{"compound": "Fe2La", "space_group": "Fd-3m", "system": "Vac_La (q = 0), 24-atom cell", "method": "GGA-PBEsol", "electronic DOS in a window of about ±0.4 eV centered on the Fermi energy [states/eV per atom]": 1.155, "spin polarisation near the Fermi level [%]": -47.46, "maximum site-projected spin moment [μB]": 2.267}